Calculated properties

crystal, symmetry, functional, reflection dip wavelength λ_dip [nm], reflectance at the dip [%]
AuBa5Pd2, I4/mcm, r2SCAN meta-GGA, 410, 34
In3Sc3Zn2, P-62m, r2SCAN meta-GGA, 440, 43
TbPdIn, P-62m, r2SCAN meta-GGA, 410, 43
CoLa4Ru, P21/c, r2SCAN meta-GGA, 430, 53
SrTiNiP2, I-4m2, r2SCAN meta-GGA, 690, 34
Au5Y3, P-62m, r2SCAN meta-GGA, 540, 44
HfZn2Zr, P4/mmm, r2SCAN meta-GGA, 390, 47
C2CuSnZr4, P-6m2, r2SCAN meta-GGA, 480, 41
lanthanum aluminum germanide, P63/mmc, r2SCAN meta-GGA, 420, 41
Cu5Pd7Y, Imm2, r2SCAN meta-GGA, 480, 53
CuGdSi, P63/mmc, r2SCAN meta-GGA, 440, 32
Ir2RuTi3, P4/mmm, r2SCAN meta-GGA, 670, 50
IrNbNi, P63/mmc, r2SCAN meta-GGA, 620, 48
Ag3IF3, C2/m, r2SCAN meta-GGA, 440, 6
F3Zn, Pm-3m, r2SCAN meta-GGA, 430, 77
Ir2ScSi2, P4/nmm, r2SCAN meta-GGA, 470, 44
Ba2Cu3AgSb4, P-4m2, r2SCAN+rVV10, 670, 33
Ba2Rh2Zn, Immm, r2SCAN meta-GGA, 520, 44
Zr2AgGa, Fm-3m, r2SCAN meta-GGA, 400, 43
C2Cr2Y, Fddd, r2SCAN meta-GGA, 440, 36
Ir3MgTi2, P4/mmm, r2SCAN meta-GGA, 510, 49
Ni2RhSc3, P4/mmm, r2SCAN meta-GGA, 510, 31
LaOs4B4, P42/n, r2SCAN meta-GGA, 740, 46
Ba2Ga4MgSn3, P-4m2, r2SCAN meta-GGA, 610, 57